Formula  Symmetry  Case  Method  Remark  Result
MgNiTi2O6  R3  neutral Mg-on-Ti antisite (site 1 of 2), 40-atom cell  DFT-PBEsol  doubtful: the moment doesn't fit the electron count, so bands are partly filled on this k-mesh  net spin moment of the cell 4.944 μB; largest spin moment on one atom 1.206 μB
2H-S2Sn  P-3m1, trigonal  2D slab, 1L  PBE+D3(BJ)  -  electron effective mass 0.38 m_e
Ga2Se3TeTl2  P3m1, trigonal  -  PBE+D3+U  -  theoretical gap between filled and empty levels 0.000 eV
Bi2In2Ni3  C2/m, monoclinic  -  SevenNet-l3i5 (machine-learned potential)  -  bulk modulus 89 GPa
NiPtS2  R3m, rhombohedral  2D slab, 1L  LDA (VWN)  -  density of states within about 0.2 eV of the Fermi level 0.607 states/eV per atom
C5Mo4W (010)  Amm2, orthorhombic  21.7-Å-thick slab  DFT-PBEsol  -  density of states within about 0.2 eV of the Fermi level 0.313 states/eV per atom
HgZnS2  P3m1  (11-20) surface, 7.9 Å film  PET-MAD-S 1.6 (machine-learned potential)  -  surface energy 0.26 J/m2
N4Si3  -  (0001)-oriented film, about 7 Å thick, with phosphorus in place of the outermost nitrogen  DFT (LDA)  -  mean distance to the nearest neighbour 1.706 Å; height between the outermost atoms 8.064 Å; distance from a replaced site to the nearest atom of the rest of the film 2.248 Å
B2CoFe2Ni (110)  Fmm2, orthorhombic  5.3-Å-thick slab  DFT-PBEsol  -  mean distance to the nearest neighbour 2.033 Å; distance between the film's outermost nuclei 4.611 Å; shortest distance between two atoms 1.962 Å
CdMgO3Zn  P3m1, trigonal  neutral zinc monovacancy, 24-atom host supercell  HSE06@PBE  -  theoretical widest gap near the Fermi level 1.299 eV; theoretical gap between filled and empty levels 0.159 eV; net spin moment of the cell 2 μB; largest spin moment on one atom 0.241 μB
Cd3S4Zn  P-43m, cubic  neutral zinc monovacancy, 32-atom host supercell  DFT-PBEsol  -  mean outward shift of the defect site's first shell of neighbours -0.042 Å; largest shift of a host atom 0.064 Å
AlO3Sc  R3c, rhombohedral  -  DFT-PBE  doubtful  electron effective mass 2.70 m_e
MoP (11-20)  P-6m2, hexagonal  6.4-Å-thick slab  DFT (LDA)  -  density of states within about 0.2 eV of the Fermi level 0.754 states/eV per atom
As3Ga4P  P-43m, cubic  sulfur replacing phosphorus, substituted fraction x = 1/4  DFT-PBE  doubtful  substitution energy 0.45 eV
Ba3N  P63/mcm, hexagonal  yttrium replacing barium, substituted fraction x = 1/18  BLYP  -  substitution energy -0.54 eV
AlAs2Ga2Sb  Imm2, orthorhombic  -  SevenNet-0 (machine-learned potential)  -  lowest optical phonon at the zone centre (negative if imaginary) 65.90 cm⁻¹